Simulation summary

crystal, space group, case, functional, remark, result
ordered CsBr₀.₅Cl₀.₅, "Fm3̄m, no. 225", -, PBE+D3(BJ), -, average electron effective mass 0.33 mₑ
hafnium zirconium chromium nitride HfZrCrN₃, "P3m1, no. 156", "Hᵢ⁰ center, 24-site supercell", rSCAN, -, electronic DOS in a window of about ±0.4 eV centered on the Fermi energy 0.283 states/eV per atom; spin polarization near the Fermi level -11.47 %; total spin magnetic moment of the cell 8.627 Bohr magnetons; largest local spin magnetic moment μ_spin 2.419 Bohr magnetons
olivine LiFeAsO4, Pnma, -, r2SCAN meta-GGA, not the ground state, volume per atom 11.1 Å³ per atom
Hf₄TiSnSiGeO₁₆, "Pmmm, no. 47", -, HSE06 hybrid DFT, -, calculated electronic band gap 3.33 eV